trigonal TlMgScCl6 (space group P-31c, No. 163)
functional: r2SCAN+rVV10
size of the Cl NMR quadrupolar coupling CQ: 10.3 MHz
max. NQR freq. (Cl): 5.30 MHz

orthorhombic KAl(BH4)4 (space group Fddd, No. 70)
functional: r2SCAN meta-GGA
size of the Al NMR quadrupolar coupling CQ: 4.50 MHz
max. NQR freq. (Al): 1.35 MHz
electric field gradient (EFG) Vzz at boron nuclei: -1.12 ×10²¹ V/m²
ηQ(B): 0.43
size of the B NMR quadrupolar coupling CQ: 1.10 MHz
max. NQR freq. (B): 0.565 MHz

tetragonal LuCuOS (space group P4/nmm, No. 129)
functional: r2SCAN meta-GGA
size of the Cu NMR quadrupolar coupling CQ: 2.03 MHz
max. NQR freq. (Cu): 1.01 MHz
electric field gradient (EFG) Vzz at oxygen nuclei: 1.30 ×10²¹ V/m²
ηQ(O): 0.00
size of the O NMR quadrupolar coupling CQ: 0.804 MHz
max. NQR freq. (O): 0.241 MHz

cubic Sr2CoZrO6 (space group Fm-3m, No. 225)
functional: r2SCAN+U
size of the Co NMR quadrupolar coupling CQ: 146 MHz
max. NQR freq. (Co): 31.2 MHz
electric field gradient (EFG) Vzz at zirconium nuclei: -0.061 ×10²¹ V/m²
ηQ(Zr): 0.17
size of the Zr NMR quadrupolar coupling CQ: 0.259 MHz
max. NQR freq. (Zr): 0.077 MHz

TbNi2B2C (space group I4/mmm)
functional: r2SCAN meta-GGA
size of the B NMR quadrupolar coupling CQ: 1.19 MHz
max. NQR freq. (B): 0.597 MHz
electric field gradient (EFG) Vzz at carbon nuclei: -1.71 ×10²¹ V/m²
ηQ(C): 0.00

rhombohedral Rb2Eu(CO3)2 (space group R-3m, No. 166)
functional: r2SCAN meta-GGA
size of the Eu NMR quadrupolar coupling CQ: 10.5 MHz
max. NQR freq. (Eu): 3.16 MHz
electric field gradient (EFG) Vzz at carbon nuclei: 2.94 ×10²¹ V/m²
ηQ(C): 0.00
electric field gradient (EFG) Vzz at oxygen nuclei: 12.2 ×10²¹ V/m²
ηQ(O): 0.98

hexagonal La2NiGe3 (space group P6/mmm, No. 191)
functional: r2SCAN meta-GGA
size of the Ge NMR quadrupolar coupling CQ: 42.0 MHz
max. NQR freq. (Ge): 6.88 MHz

orthorhombic Ag4ZnGa2 (space group Immm, No. 71)
functional: r2SCAN meta-GGA
size of the Ga NMR quadrupolar coupling CQ: 14.2 MHz
max. NQR freq. (Ga): 7.30 MHz